Computed values

We ran PET-OMat-S (machine-learned potential) on Al$_2$InSc$_2$N$_5$ in C2/m ((001) biaxial strain, ε = -1%) and found that its cell volume per atom is 10.5 Å³ per atom.
We ran HSE06 on Co$_2$YGe$_2$ in I4/mmm and found that its electronic density of states near the Fermi level (within about 0.2 eV) is 0.238 states/eV per atom.